{"compound": "SnGeO4", "space_group": "Pnc2", "system": "neutral vacant Sn site, 24-atom cell, from the pure elements", "method": "MACE-MPA-0 (machine-learned potential)", "formation energy E_f [eV]": 10.5}
{"compound": "Ta2VC3", "space_group": "P-3m1", "system": "neutral vacant vanadium site, 24-atom cell, from the pure elements", "method": "SevenNet-l3i5 (machine-learned potential)", "formation energy E_f [eV]": 4.7}
{"compound": "Cu2FeSSe2", "space_group": "P3m1", "system": "neutral Fe-on-Cu antisite (next to 4 S), 36-atom cell, from the pure elements", "method": "PET-OMat-S (machine-learned potential)", "formation energy E_f [eV]": -0.3}
{"compound": "Bi2TiMoO8", "space_group": "C2", "system": "neutral Ti on the Bi site (site 2 of 2), 24-atom cell, from the pure elements", "method": "GGA-PBE", "formation energy E_f [eV]": -2.9}
{"compound": "Ge5Si", "space_group": "R3", "system": "neutral Ge self-interstitial, 24-atom cell, Si-rich", "method": "PET-OMat-S (machine-learned potential)", "formation energy E_f [eV]": 2.8}
{"compound": "PtSe2", "system": "neutral Se-on-Pt antisite in a sheet, 36-atom cell, Se-rich", "method": "GGA-PBE", "formation energy E_f [eV]": 0.6}
{"compound": "rutile GeO2", "space_group": "P42/mnm", "system": "neutral Li interstitial, 24-atom cell, Ge-rich", "method": "GGA-PBE", "formation energy E_f [eV]": 0.1}
{"compound": "AgLi5AlSn", "space_group": "R3m", "system": "neutral vacant Li site (next to 3 Ag, 3 Al, 7 Li and 1 Sn), 32-atom cell, from the pure elements", "method": "MACE-MPA-0 (machine-learned potential)", "formation energy E_f [eV]": 1.1}
{"compound": "HfZrSSe3", "space_group": "P3m1", "system": "neutral vacant Hf site, 24-atom cell, from the pure elements", "method": "r²SCAN", "remark": "doubtful: it includes the strain energy of another functional's geometry", "formation energy E_f [eV]": 7.7}
{"compound": "Ga4AlSb5", "space_group": "Cm", "system": "neutral vacant Sb site (site 3 of 5), 30-atom cell, from the pure elements", "method": "PBEsol+D3", "remark": "doubtful: it includes the strain energy of another functional's geometry", "formation energy E_f [eV]": 3.1}
{"compound": "LaSc2BiO6", "space_group": "R3", "system": "neutral vacant O site (3-fold site), 30-atom cell, from the pure elements", "method": "SevenNet-l3i5+D3(BJ) (machine-learned potential)", "formation energy E_f [eV]": 5.5}
{"compound": "In3AlO6", "space_group": "R3", "system": "neutral Al self-interstitial, 40-atom cell, from the pure elements", "method": "MACE-MPA-0 (machine-learned potential)", "formation energy E_f [eV]": 1.1}